Calculated properties

| compound | symmetry | case | theory | remark | result |
|---|---|---|---|---|---|
| MoV₄ | P1̄, triclinic | - | rev-vdW-DF2 | - | DOS near EF (about ±0.4 eV) 1.345 states/eV per atom |
| ordered K₀.₅Na₀.₅CuTe₀.₅Se₀.₅ | C2/m, monoclinic | - | HLE17 | - | average electron effective mass 0.17 mₑ |
| Ag₂AcLaSe₄ | P2/m, monoclinic | - | HSE06 hybrid DFT | without LO-TO splitting | highest optical phonon frequency at Γ 164 cm⁻¹ |
| CsRb₂InCl₄ | P2/m, monoclinic | - | HSE06 hybrid DFT | - | average electron effective mass 0.69 mₑ |
| SrMoF₆ | R3̄, rhombohedral | - | r2SCAN meta-GGA | doubtful: the run may have ended in a false, metastable or unconverged electronic or spin state | DOS near EF (about ±0.2 eV) 0.738 states/eV per atom |
| In2GaP3 | P3m1 | -2.25% biaxial strain in the (0001) plane, other dimensions held | QSGW | - | calculated minimum direct energy gap 1.918 eV |
| Nb₂AuC | R3̄m, rhombohedral | biaxial ε∥ = +1%, (101̄0) plane | AM05 | - | DOS near EF (about ±0.2 eV) 0.501 states/eV per atom; Fermi-surface average of vF 4.713 10⁵ m/s |
| YScIn2N4 | P4/mmm | - | WC | - | calculated energy gap 0.0 eV |